Q: What does DFT-r2SCAN give for SrRhAuGa2 (P4/nmm)?
A: The lattice constant a is 4.392 Å and the lattice constant c is 10.44 Å.

Q: What does DFT-HSE06 give for a manganese-for-tin substitution (Mn(Sn)) in cubic SnO2 (Pa-3, cubic) (1 out of 16)?
A: The lattice constant a is 5.062 Å, the mean distance from the doped site to its 6 nearest neighbours is 1.946 Å and the change in volume per atom is -1.475 %.

Task: estimate the DFT-r2SCAN result for an arsenic-for-silicon substitution (As(Si)) in Y2Pd5Si2 (P4/mmm, tetragonal) (1 out of 8).
Answer: lattice constant a 4.147 Å, lattice constant c 8.972 Å, mean distance from the doped site to its 5 nearest neighbours 2.491 Å and change in volume per atom 0.527 %

Task: estimate the DFT-PBEsol result for Co2PtPdSi2 (P4mm).
Answer: lattice constant a 3.528 Å and lattice constant c 5.977 Å

Task: estimate the rVV10 result for V2NbMoS8 (Imm2, orthorhombic).
Answer: lattice constant a 3.262 Å, lattice constant b 24.25 Å and lattice constant c 5.653 Å

Task: estimate the DFT-r2SCAN result for PdNi2Ag3In9 (P3m1, trigonal).
Answer: lattice constant a 4.610 Å and lattice constant c 16.58 Å

Q: What does DFT-r2SCAN give for S substituting for P (site 3 of 4) in In7P4As2Sb (Cm) (1 in 12)?
A: The lattice constant a is 7.463 Å, the lattice constant b is 4.296 Å, the lattice constant c is 24.61 Å, the mean distance from the doped site to its 4 nearest neighbours is 2.678 Å and the change in volume per atom is 0.822 %.

Task: estimate the DFT-r2SCAN result for Cd5ZnO6 (C2/m, monoclinic).
Answer: lattice constant a 5.679 Å, lattice constant b 9.860 Å, lattice constant c 5.672 Å and β of the conventional cell 109.4 °

Task: estimate the DFT-PBEsol result for InGa6AsSb6 (Cm, monoclinic).
Answer: lattice constant a 7.486 Å, lattice constant b 4.322 Å and lattice constant c 24.82 Å

Q: What does DFT-r2SCAN give for Sn6As2Se3S (P-1, triclinic)?
A: The lattice constant a is 4.145 Å, the lattice constant b is 8.322 Å and the lattice constant c is 9.324 Å.

Q: What does DFT-r2SCAN give for a strontium-for-lanthanum substitution (Sr(La)) in CaLa3Bi4 (Pm-3m, cubic) (1 out of 12)?
A: The lattice constant a is 6.641 Å, the mean distance from the doped site to its 6 nearest neighbours is 3.377 Å and the change in volume per atom is 0.615 %.

Q: What does DFT-r2SCAN give for a niobium-for-titanium substitution (Nb(Ti)) (site 1 of 3) in Ti3TaAl8 (Amm2, orthorhombic) (1 out of 9)?
A: The lattice constant a is 7.963 Å, the lattice constant b is 3.910 Å, the lattice constant c is 12.14 Å, the mean distance from the doped site to its 12 nearest neighbours is 2.834 Å and the change in volume per atom is 0.127 %.

Task: estimate the DFT-r2SCAN result for a sulfur-for-nitrogen substitution (S(N)) (next to 4 Hf, 1 Nb and 1 W) in HfNb2WN2 (P4mm, tetragonal) (1 out of 8).
Answer: lattice constant a 3.200 Å, lattice constant c 8.067 Å, mean distance from the doped site to its 6 nearest neighbours 2.422 Å and change in volume per atom 3.281 %

Task: estimate the DFT-r2SCAN result for Hf5ZrC4N2 (P3m1).
Answer: lattice constant a 3.265 Å and lattice constant c 16.00 Å

Q: What does DFT-r2SCAN give for WRu2Al (Fm-3m)?
A: The lattice constant a is 6.089 Å.

Q: What does DFT-r2SCAN give for a copper-for-iridium substitution (Cu(Ir)) (next to 12 Ir) in RuIr3 (P-6m2, hexagonal) (1 out of 27)?
A: The lattice constant a is 2.722 Å, the lattice constant c is 8.726 Å, the mean distance from the doped site to its 12 nearest neighbours is 2.721 Å and the change in volume per atom is -0.380 %.